formula	space group	case	functional	remark	energy of formation [eV/atom]
Cd3Pb2Se4Te	R3m	-	BEEF-vdW	-	-0.49
ScPb2TaO6	P4/mbm	-	GGA-PBEsol	-	-2.40
ScCuTe2	R-3m	-	r²SCAN	-	-0.76
GaAl2Bi3	P3m1	-	WC	-	0.09
Na2CdGeSe2Te2	Fmm2	-	OFR2	doubtful: it includes the strain energy of another functional's geometry	-0.57
TaMoC2	P-6m2	-	LDA	-	-0.24
LaNiGe	P63/mmc	-	AM05	doubtful: it includes the strain energy of another functional's geometry	-0.70
WTiSiC3	P3m1	-	RPA@PBEsol	doubtful: it includes the strain energy of another functional's geometry	0.16
Cu2HgSnSSe3	Amm2	-	PET-OMat-S (machine-learned potential)	-	-0.24
TiSn2O6	P-31m	P-31m order with 33% unlike pairs	MACE-MPA-0 (machine-learned potential)	-	-2.19
MnNi6Ga	P-6m2	-	MACE-MPA-0 (machine-learned potential)	-	-0.18
ZnInAsTe	R3m	-	optPBE-vdW	-	-0.34
Hg4SSe3	P3m1	-	LDA	doubtful: it includes the strain energy of another functional's geometry	-0.22
Ca3Sc3Sn2TaO14	P321	-	HSE	-	-2.87
Cs2TiF2Br4	C2/m	-	r²SCAN	-	-2.43
CuNi3S4	P-43m	-	GGA-PBEsol	-	-0.28
MgMnRu4Ga2	Immm	-	r²SCAN	doubtful: it includes the strain energy of another functional's geometry	-0.23
CuAl2PTe2	I-4m2	-	r²SCAN	-	-0.50
Pt3C	P6322	-	r²SCAN	-	0.37
KTlCdSnSe4	I222	-	r²SCAN	-	-0.78
Mn4FeRu3Ni4Ga4	P-43m	-	MACE-MPA-0 (machine-learned potential)	-	-0.22
Be2Hg6S5Se3	P3m1	-	PET-OMat-S+D3(BJ) (machine-learned potential)	-	-0.28
Co5Cu4	I4/mmm	-	GGA-PBEsol	-	0.13
Zn2Hf7O16	R-3	-	r²SCAN	-	-3.45
TaCoCu4	F-43m	-	MACE-MPA-0 (machine-learned potential)	-	0.09
MnFeAu4Ga2	P4/mmm	-	HSE	doubtful: it includes the strain energy of another functional's geometry	-0.16
Fe7Co3PdNi3	P4mm	-	rev-vdW-DF2	doubtful: it includes the strain energy of another functional's geometry	0.01
V4Se7S	P3m1	spins ferromagnetic	rSCAN	doubtful: it includes the strain energy of another functional's geometry	-0.86
Ag2SnWO6	R3	-	r2SCAN+rVV10	doubtful: it includes the strain energy of another functional's geometry	-1.50
LiSc4Ir2	R-3m	-	HSE	-	-0.78
Hg3Sn2S2Te3	R3m	-	r²SCAN	-	-0.14
PtCuSn6	R-3	-	HSE	-	-0.06